Simulation summary

amorphous Ga-Zn oxide (Ga:Zn = 1:1), O atom (bonded to 2 Ga and 1 Zn; 3.82 Å from the defect) at interstitial H (charge +1; as a hydroxyl; nearest metals Zn at 2.3 Å, Zn at 2.4 Å, Zn at 2.5 Å, Zn at 2.8 Å and Zn at 3.2 Å) by LAK on r²SCAN geometries (remark: such values missed their lab check; a learned potential made the glass) -> oxygen-17 quadrupolar coupling C_Q 4.95 MHz